With r2SCAN meta-GGA, we obtain for monoclinic MgCd₄Se₅ (Cm, no. 8) a calculated max. energy gap near E_F of 1.208 eV and a calculated gap between the highest occupied and lowest unoccupied levels of 1.208 eV.
With GGA-PBEsol, we obtain for niobium incorporated on the molybdenum sublattice (Nb_Mo) in cubic MoCoSi (F4̄3m, no. 216) (1 out of 8) (remark: doubtful) a density of electronic states g(E) within roughly 0.4 eV on either side of the Fermi level of 0.949 states/eV per atom and a degree of spin polarisation around E_F of 21.50 %.
Calculations on monoclinic ZrTiGe₂Si₂ (C2, no. 5) with GGA-PBEsol yield a density of electronic states g(E) within roughly 0.4 eV on either side of the Fermi level of 0.346 states/eV per atom.
Calculations on trigonal TaSi₃C₄ (112̄0) (P3m1, no. 156) (6.3 Å slab) with RPBE yield an ionization potential (IP) of 4.42 eV.
Calculations on the (010) surface of MgZnO2 (Cm) (6.5 Å film) with DFT-LDA yield a specific surface energy of 1.44 J/m^2.
With MACE-MPA-0 (machine-learned potential), we obtain for silicon incorporated on the aluminum sublattice (Si_Al) in C11b Cr₂Al (I4/mmm, no. 139) (1 out of 9) a substitution energy of -0.31 eV.
Calculations on tetragonal Mg₂AgSn₂ (I4₁/amd, no. 141) with GGA-PBEsol yield a lattice parameter a of 4.692 Å, a c-axis length of 20.97 Å, a ρ of 5.668 g/cm^3, an average nearest-neighbor distance ⟨d_NN⟩ of 2.813 Å and a minimum distance between any two atoms of 2.787 Å.
Calculations on orthorhombic TiCrH (010) (Amm2, no. 38) (6.4 Å slab) with GGA-PBEsol (remark: doubtful) yield a density of electronic states g(E) within roughly 0.2 eV on either side of the Fermi level of 0.999 states/eV per atom.
Calculations on vacancy-ordered double perovskite Rb₂WCl₆ with GGA-PBE (remark: doubtful) yield a density of electronic states g(E) within roughly 0.4 eV on either side of the Fermi level of 0.774 states/eV per atom.
Calculations on CdI2-type FeBr2 (P-3m1) with rev-vdW-DF2 yield a lattice parameter a of 3.674 Å and a c-axis length of 6.214 Å. In the lab, it shows a = 3.74 Å (CdI2 type).
Calculations on monoclinic Al₂Cu (001) (C2/m, no. 12) (4.5 Å slab) with r²SCAN+rVV10 yield a calculated VBM–CBM gap of 0.00 eV. In experiments on bulk Al2Cu (Al2Cu type, I4/mcm), the band gap is 0 eV (a metal, no gap).
With GGA-PBEsol, we obtain for cadmium incorporated on the aluminum sublattice (Cd_Al) (next to 4 As) in orthorhombic Al₄PAs₃ (Pmm2, no. 25) (1 out of 16) a substitution energy of 1.58 eV.
Calculations on zinc-blende gallium(III) arsenide (110) (8.2 Å slab) with HSE06@PBE yield an ionization potential (IP) of 5.32 eV. Measurements on the (110) surface of GaAs (F-43m) find an ionisation energy of 5.49 eV ((110) face, photothreshold).
Calculations on SiO2 (P21) with PBE0@PBE yield a calculated VBM–CBM gap of 8.03 eV. In experiments on SiO2 (quartz, P3121), the band gap is 9.0 eV (approximate).
With PBEsol+D3(BJ), we obtain for a sheet of In2SeS (Cm) (2 layers) an ionization potential (IP) of 5.44 eV.
With r²SCAN+D3(BJ), we obtain for monoclinic InGaAs₂ (010) (Cm, no. 8) (10.4 Å slab) (remark: doubtful: it includes the strain energy of another functional's geometry) a specific surface energy of 0.74 J/m^2.
Calculations on the (11-20) surface of CdHgAsI (R3m) (6.7 Å film) with vdW-DF-cx yield a calculated VBM–CBM gap of 1.76 eV.
With GGA-PBEsol, we obtain for ZrTiN2 (Pmmn) a lattice parameter a of 3.099 Å, a unit-cell edge length b of 4.415 Å, a c-axis length of 6.209 Å, a ρ of 6.532 g/cm^3, an average nearest-neighbor distance ⟨d_NN⟩ of 2.149 Å and a minimum distance between any two atoms of 2.109 Å.
With PET-OMAD-S (machine-learned potential), we obtain for hexagonal YV₆Sn₆ (P6/mmm, no. 191) a volume per atom of 18.0 Å³/atom.
Calculations on monoclinic LiCoF₄ (P2₁/c, no. 14) with GGA-PBE (remark: not the ground state) yield a magnetic moment per atom of 0.67 μB per atom.
With DFT-LDA, we obtain for neutral oxygen at an interstitial site (Oᵢ) in simple cubic germanium (32-site supercell) a density of electronic states g(E) within roughly 0.4 eV on either side of the Fermi level of 0.466 states/eV per atom.
Calculations on tin incorporated on the arsenic sublattice (Sn_As) (site 2 of 4) in orthorhombic GaAl₅As₆ (Pmm2, no. 25) (1 out of 12) with revPBE+D3(BJ) yield a substitution energy of 2.00 eV.
With GGA-PBE, we obtain for cubic potassium metal (110) (Im3̄m, no. 229) (14.9 Å slab) a density of electronic states g(E) within roughly 0.2 eV on either side of the Fermi level of 0.903 states/eV per atom.
Calculations on monoclinic Sn₃GeAsS₂Cl (Pm, no. 6) with rev-vdW-DF2 yield an enthalpy of mixing ΔH_mix from the Pm end members Sn₄AsS₂Cl and Ge₄AsS₂Cl of -20.22 meV/atom.